* A15 Nb3Ir, Pd(Ir) center, 1 in every 8 substituted: DFT-r2SCAN substitution energy 1.29 eV
* In1 N2 Sc1 in P4/mmm: DFT-PBEsol (remark: without LO-TO splitting) highest zone-center phonon 507 cm⁻¹